At the LDA level, Ag_Cu in CaCu2O3 in Pmmn (site fraction 1/16) (remark: doubtful: the cells may differ in a second way, such as a distortion that only some of them made, so their differences needn't come from the stated change) shows a density of states within about 0.4 eV of the Fermi energy of 0.251 states/eV per atom. At the r²SCAN level, ZrRhGa (10-10) in P-62m (6.2 Å thick film) shows a work function Φ of 3.86 eV. According to r²SCAN, pentavanadium trisilicide (101) in I4/mcm (6.3 Å thick film) has an average nearest-neighbor distance ⟨d_NN⟩ of 2.447 angstrom, a vertical distance between the film's topmost and bottommost nuclei of 5.099 angstrom and a minimum interatomic distance of 2.420 angstrom. According to HSE03, Mg4AgIn5 (110) in P4/mmm (6.8 Å thick film) (remark: doubtful: it includes the strain energy of another functional's geometry) has a surface formation energy of 0.61 J/m^2.